Calculated properties

- La6(NH2)2As5 (C2/m, monoclinic): rev-vdW-DF2 magnetization M 0.00 Bohr magnetons per atom
- Zr4ON3 (Pm-3m, cubic): DFT (PBEsol) heat of formation -2.08 eV atom⁻¹